Calculated properties

r²SCAN+rVV10 gives the band of the O-H stretch of hydrogen-bonded OH bonded to Si (one mode per cell) at the reacting site after the step Zr-O-H* + HfCl4 → Zr-O-HfCl3* + HCl (earlier: ZrCl4 binds at O-H and loses Cl as HCl, then H2O replaces the grafted group's Cl with OH, releasing HCl (three times)) on alpha-cristobalite SiO2 (101) surface carrying 4.9 × 10¹⁴ single silanols/cm² (1.6 nm² cell) (remark: the product may have lower forms) a d_avg of the bonds involved in the stretching mode of 0.973 angstrom, a longitudinal Cartesian force constant between the bonded atoms of 43.7 eV/Å² and a H···O hydrogen-bond length of 1.89 angstrom.